Simulation summary

InGa3P4 (P3m1), -2.4% biaxial strain in the (10-10) plane by r²SCAN0 => calculated smallest direct gap 2.325 eV, E$_{strained}$ − E$_{unstrained}$ 15.15 meV per atom, average in-plane stress (tensile positive) -4.867 GPa
BaSrCu$_2$S$_2$F$_2$ (P4mm) by optB86b-vdW => CBM effective mass 0.33 m_0
scandium nickel phosphide (ScNi$_2$P$_2$) (P$\bar{3}$m1) by PET-OMat-S (machine-learned potential) => volume 14.5 Å³ per atom
NbRuIrCo (Pmmm), +0.8% biaxial strain in the (001) plane by hybrid DFT (HSE06) => volume 13.7 Å³ per atom
W$_2$Ru$_2$CN (Pm) by DFT (PBEsol) => aggregate compressional wave velocity V$_P$ 5.855 km s⁻¹, shear sound speed (polycrystalline) 3.035 km s⁻¹, Debye temperature Θ$_D$ from the average sound velocity 448.6 K
Pb$_2$SnSTe$_2$ (P3m1), (0001) in-plane biaxial strain of -1.6% by hybrid DFT (HSE06) => calculated smallest direct gap 0.720 eV, E$_{strained}$ − E$_{unstrained}$ 3.669 meV per atom, average in-plane stress (tensile positive) -1.136 GPa
titanium niobium tin arsenide (TiNbSn$_2$As$_2$) (P4mm) by DFT (PBEsol) => lowest optical phonon frequency at Γ (imaginary shown as negative) 48.63 cm^-1
magnesium yttrium oxide (MgY$_3$O) (Pm$\bar{3}$m) by hybrid DFT (HSE06) => DOS within ~0.4 eV of E$_F$ 0.450 states/eV per atom, Voigt–Reuss–Hill shear modulus 53.31 GPa, VRH-averaged elastic modulus E 128.8 GPa, highest phonon frequency at q = 0 for the cell used in the calculation 349.9 cm^-1, ν$_{VRH}$ 0.209, aggregate compressional wave velocity V$_P$ 5.658 km s⁻¹
aluminum indium sulfide (Al$_3$InS$_6$) (Cm) by hybrid DFT (HSE06) => calculated energy band gap 3.46 eV
NbCrCo (Imma), at 3 GPa by DFT (r2SCAN) => DOS within ~0.2 eV of E$_F$ 1.237 states/eV per atom
NbRu$_5$ intermetallic (Cmmm) by DFT (r2SCAN) => volume 14.3 Å³ per atom
Y$_6$Co$_4$NiPd intermetallic (I4/mmm), +1.2% axial strain in the [100] direction by DFT (PBEsol) => volume 18.6 Å³ per atom
ScZrPd$_4$Ga$_2$ intermetallic (P$\bar{6}$m2) by DFT (PBEsol) => C33 228.0 GPa, C44 37.96 GPa, ν$_{VRH}$ 0.362, aggregate compressional wave velocity V$_P$ 4.906 km s⁻¹, shear sound speed (polycrystalline) 2.278 km s⁻¹, Debye temperature Θ$_D$ from the average sound velocity 299.0 K
BaCaCu$_2$Ga$_2$ intermetallic (P$\bar{3}$m1) by optB88-vdW => DOS within ~0.2 eV of E$_F$ 0.805 states/eV per atom
CoPt$_3$Al$_4$ intermetallic (R3) by PBEsol+SOC (remark: doubtful: it includes the strain energy of another functional's geometry) => formation energy referenced to the P213 phases of PtAl and CoAl 21.39 meV per atom
Al$_4$NP$_2$As (Pm) by DFT (r2SCAN) (remark: doubtful: the gap is so narrow that the bands may be inverted) => reciprocal of the direction-averaged inverse hole effective mass 0.361 m_0